Calculations on platinum on the germanium site in rutile germanium(IV) oxide [P42/mnm, tetragonal] (global-minimum configuration found for each charge state) with r2SCAN meta-GGA (remark: not checked against measurements) yield an ε(0/1+) − Ev of 0.04 eV, a shift per unit pressure of the (+1/0) defect level measured from the valence band edge, ET − EV of 1 meV/GPa and a pressure derivative of the (+1/0) level depth below the conduction-band minimum of 50 meV/GPa.
With HSE06 hybrid DFT, we obtain for N on O's site next to Y on Hf's site in HfZrO4 [Pc] (an ordered alloy, in its lowest form at each charge) (remark: its two charges lie on unlike sites or axes; not checked against measurements) an ε(2+/3+) − Ev of 1.39 eV, a shift per unit pressure of the (+3/+2) defect level measured from the valence band edge, ET − EV of -17 meV/GPa and a pressure derivative of the (+3/+2) level depth below the conduction-band minimum of 28 meV/GPa.
Calculations on Si on B's site next to Si on B's site in cubic BAs [F-43m] (in its lowest form at each charge) with DD-r2SCAN (remark: the pair may not be bound; not checked against measurements) yield an ε(0/1+) − Ev of 1.47 eV, a shift per unit pressure of the (+1/0) defect level measured from the valence band edge, ET − EV of -6 meV/GPa and a pressure derivative of the (+1/0) level depth below the conduction-band minimum of 0 meV/GPa.
Calculations on bismuth on the scandium site in C-type scandium sesquioxide (substitutional site 8a, coordination number 6 with O ligands, mean bond length at the site 2.12 Å) with HSE06 hybrid DFT (remark: spin-orbit coupling matters here, and is left out; the host's gap may be too narrow) yield an ε(0/2+) − Ev of 2.06 eV, an Ec − ε(0/2+) of 3.65 eV, an ε(2-/0) − Ev of 4.94 eV and an Ec − ε(2-/0) of 0.77 eV.
With DD-RSH-CAM, we obtain for palladium on the indium site in InAl7N8 [Cm, monoclinic] (atomically ordered alloy) (remark: less sure for a partly filled d or f shell; a charge may not be stable) an ε(3-/2-) − Ev of 5.05 eV and an Ec − ε(3-/2-) of 0.16 eV.
With DD-r2SCAN, we obtain for calcium on the gallium site next to beryllium on the gallium site in alpha-gallium mononitride (global-minimum configuration found for each charge state) (remark: the pair may not be bound; its two charges lie on unlike sites or axes; not checked against measurements) an ε(2-/1-) − Ev of 1.74 eV, a shift per unit pressure of the (-1/-2) defect level measured from the valence band edge, ET − EV of 8 meV/GPa and a pressure derivative of the (-1/-2) level depth below the conduction-band minimum of 30 meV/GPa.
With HSE06 hybrid DFT, we obtain for the carbon self-interstitial next to chlorine on the carbon site in 4H-carborundum [P63mc, hexagonal] (at the h site of C, total magnetic moment 1 μ_B for q = 0 and 0 μ_B for q = -1) (remark: it has rearranged away from the named sites) an ε(1-/0) − Ev of 2.91 eV and an Ec − ε(1-/0) of 0.23 eV.
With HISS, we obtain for a missing oxygen atom next to titanium on the hafnium site in monoclinic hafnium(IV) oxide [P21/c, monoclinic] (at the O site with 4 Hf neighbors (average distance 2.20 Å), spin moment 1 μB in the -1 charge state and 2 μB in the -2 charge state) (remark: this method missed its lab check) an ε(2-/1-) − Ev of 5.78 eV and an Ec − ε(2-/1-) of 0.80 eV.
With DD-RSH-CAM, we obtain for interstitial boron in GaAlSb2 [P-4m2, tetragonal] (atomically ordered alloy) (remark: a lower state may be missing; the guest may have taken a host atom's site; spin-orbit coupling matters here, and is left out; this method missed its lab check) an ε(1-/1+) − Ev of 0.82 eV and an Ec − ε(1-/1+) of 0.34 eV.
With HISS, we obtain for hafnium on the silicon site next to carbon on the silicon site in beta-trisilicon tetranitride (N↑ − N↓ equivalent to 0 μB at q = -2 and 1 μB at q = -3) (remark: it has rearranged away from the named sites; this method missed its lab check) an ε(3-/2-) − Ev of 5.21 eV and an Ec − ε(3-/2-) of 1.41 eV.
Calculations on tungsten on the arsenic site in monoclinic diarsenic triselenide [P21/c, monoclinic] (site 4e (3 × Se, mean bond length 2.43 Å)) with r2SCAN+rVV10 with HSE06 band edges (remark: a lower state may be missing; spin-orbit coupling matters here, and is left out; less sure for a partly filled d or f shell; a charge may not be stable) yield an ε(2+/3+) − Ev of 0.08 eV, an Ec − ε(2+/3+) of 1.91 eV, an ε(3-/1-) − Ev of 1.96 eV and an Ec − ε(3-/1-) of 0.04 eV.
Calculations on strontium on the lanthanum site in rhombohedral lanthanum aluminium oxide (global-minimum configuration found for each charge state) with HSE06 hybrid DFT (remark: not checked against measurements) yield an ε(0/1+) − Ev of 0.10 eV.